Formula & System & Functional & Remark & Result \\
\hline
Si(100)-(2×1):H,OH with one of each on every dimer and all OH along the same edge of the row & surface Si atom (bonded to H and 2 Si, and to C of the adsorbate; 1.4 Å below the adsorbate-free surface's top heavy atom) beside reacted CO (inserted into a surface Si-Si bond), coverage 0.85 per nm² & PBEsol ΔSCF on r2SCAN+rVV10 geometries & other products may be lower & Si 2p3/2 binding energy (referenced to the vacuum level of the adsorbate-free surface, calibrated to one measured line) 103.98 eV; Si 2p3/2 core-level shift with respect to the substrate line 0.27 eV \\
bare, unpassivated NiSi(010) (space group No. 62, Pnma setting, b shortest) & Si atom (in CH3Cl2Si; bonded to C and 2 Cl, and to Si of the surface) of reacted SiMeCl3 (split into CH3Cl2Si (on Ni and Si) and Cl (on Si)), coverage 0.89 per nm² & RPBE ΔSCF on r2SCAN+rVV10 geometries & its lab check passed, but had no case like this; the thin slab distorts; the surface is metastable, as it has a lower form; other products may be lower & Fermi-referenced Si 2p3/2 XPS binding energy calibrated to a single measured peak 101.30 eV; Si 2p3/2 core-level shift with respect to the substrate line 1.63 eV \\
SiO$_2$ (amorphous, Si-CH$_3$ coverage 4.1 nm⁻²) & surface Si atom (bonded to 2 O and 2 C; 1.8 Å below the surface's top heavy atom) & HSE06 ΔSCF on r2SCAN+rVV10 geometries & its lab check passed, but had no case like this; one small patch, and a learned potential made the glass & binding energy E$_b$ of the silicon 2p3/2 level with respect to the vacuum level on a scale anchored to one measured peak 106.67 eV; Si 2p3/2 core-level shift with respect to the substrate line -1.43 eV \\
adsorbate-free β-Si$_3$N$_4$(0001) & surface Si atom (bonded to 3 N, and to O of the adsorbate; 0.3 Å below the adsorbate-free surface's top heavy atom) beside intact adsorbed acetylacetone (enol), coverage 0.67 per nm² & PBEsol ΔSCF on r2SCAN+rVV10 geometries & its lab check passed, but had no case like this; the surface is metastable, as it has a lower form; at best metastable, as a reacted form is lower & Si 2p3/2 binding energy (referenced to the vacuum level of the adsorbate-free surface, calibrated to one measured line) 107.80 eV; Si 2p3/2 core-level shift with respect to the substrate line 1.07 eV \\
bare Rh(111) & Si atom (in C6H18N3Si; bonded to 3 N, and to 2 Rh of the surface) of reacted SiH(NMe2)3 (split into C6H18N3Si (on Rh) and H (on Rh)), coverage 1.01 per nm² & PBEsol ΔSCF on r2SCAN+rVV10 geometries & its lab check passed, but had no case like this; other products may be lower & Fermi-referenced Si 2p3/2 XPS binding energy calibrated to a single measured peak 100.73 eV \\
Ru(0001) with one hcp-bound O atom per four top-layer Ru atoms (2×2 periodicity) & Si atom (bonded to H and 3 C) of intact adsorbed SiHMe3, coverage 0.99 per nm² & r2SCAN ΔSCF on r2SCAN+rVV10 geometries & its lab check passed, but had no case like this; at best metastable, as a reacted form is lower & Fermi-referenced Si 2p3/2 XPS binding energy calibrated to a single measured peak 100.35 eV \\
Mo(110), with half a layer of O in threefold hollows (2×1) & Si atom (in C3H9Si; bonded to 3 C, and to O of the surface) of reacted SiHMe3 (split into C3H9Si (on O) and H (on Mo)), coverage 0.89 per nm² & RPBE ΔSCF on r2SCAN+rVV10 geometries & its lab check passed, but had no case like this; other products may be lower & Fermi-referenced Si 2p3/2 XPS binding energy calibrated to a single measured peak 100.94 eV \\
bare CoSi$_2$(111) slab whose topmost trilayer is Si–Co–Si & surface Si atom (bonded to 3 Co and 3 Si, and to O of the adsorbate; 0.1 Å above the adsorbate-free surface's top heavy atom) beside intact adsorbed acetone, coverage 0.91 per nm² & r2SCAN ΔSCF on r2SCAN+rVV10 geometries & its lab check passed, but had no case like this; a bond of the surface opens & Fermi-referenced Si 2p3/2 XPS binding energy calibrated to a single measured peak 99.46 eV; Si 2p3/2 core-level shift with respect to the substrate line 0.07 eV; ΔBE_initial(Si 2p3/2) vs. substrate peak -0.08 eV; final-state (screening) contribution to the Si 2p3/2 binding energy shift from the substrate line 0.15 eV \\
OH-terminated m-HfO$_2$(001) (7.6 bridging OH nm⁻²) & Si atom (in C3H9Si; bonded to 3 C, and to O of the surface) of the adsorbed product of the step O-H* + SiMe3(NMe2) → O-SiMe3* + HNMe2, coverage 0.95 per nm² & PBEsol ΔSCF on r2SCAN+rVV10 geometries & its lab check passed, but had no case like this; the product may have lower forms & Si 2p3/2 binding energy (referenced to the vacuum level of the adsorbate-free surface, calibrated to one measured line) 105.52 eV \\
hydroxylated α-Al$_2$O$_3$(0001) (15.3 bridging OH/nm²) & Si atom (in C3H9Si; bonded to 3 C, and to O of the surface) of the adsorbed product of the step O-H* + SiMe3Cl → O-SiMe3* + HCl, coverage 0.73 per nm² & PBEsol ΔSCF on r2SCAN+rVV10 geometries & its lab check passed, but had no case like this; the product may have lower forms & Si 2p3/2 binding energy (referenced to the vacuum level of the adsorbate-free surface, calibrated to one measured line) 104.89 eV \\
amorphous InGaZnO4 with 6.9 OH per nm² & Si atom (in Cl4Si2; bonded to Cl and Si, and to 2 O of the surface) of the adsorbed product of the step O-H* + O-Si(SiCl3)Cl2* → (O)2Si(SiCl3)Cl* + HCl (earlier: Si2Cl6 binds at O-H and loses Cl as HCl; SiCl3 = trichlorosilyl), coverage 0.86 per nm² & r2SCAN ΔSCF on r2SCAN+rVV10 geometries & its lab check passed, but had no case like this; one small patch, and a learned potential made the glass; the surface is metastable, as it has a lower form; the product may have lower forms & Si 2p3/2 binding energy (referenced to the vacuum level of the adsorbate-free surface, calibrated to one measured line) 106.68 eV \\
gaseous dibromosilane (SiH2Br2) & Si atom (bonded to 2 H and 2 Br), isolated molecule & PBEsol ΔSCF on r2SCAN+rVV10 geometries & - & binding energy E$_b$ of the silicon 2p3/2 level with respect to the vacuum level on a scale anchored to one measured peak 108.44 eV; XPS chemical shift of Si 2p3/2 vs. Si bonded to 4 H in SiH$_4$(g) 1.34 eV \\
bare (001) surface of C54-TiSi$_2$ & surface Si atom (bonded to 2 Si and 4 Ti, and to Mo of the adsorbate; 0.1 Å below the adsorbate-free surface's top heavy atom; one of 2 alike) beside reacted MoF6 (split into F4Mo (on Si and Ti) and 2 × F (on Ti)), coverage 0.64 per nm² & PBEsol ΔSCF on r2SCAN+rVV10 geometries & its lab check passed, but had no case like this; the thin slab distorts; the surface is metastable, as it has a lower form; other products may be lower & Fermi-referenced Si 2p3/2 XPS binding energy calibrated to a single measured peak 99.30 eV; Si 2p3/2 core-level shift with respect to the substrate line 0.15 eV \\
gaseous dichlorodimethylsilane (SiMe2Cl2) & Si atom (bonded to 2 C and 2 Cl), isolated molecule & PBEsol ΔSCF on r2SCAN+rVV10 geometries & - & binding energy E$_b$ of the silicon 2p3/2 level with respect to the vacuum level on a scale anchored to one measured peak 107.98 eV; XPS chemical shift of Si 2p3/2 vs. Si bonded to 4 H in SiH$_4$(g) 0.88 eV \\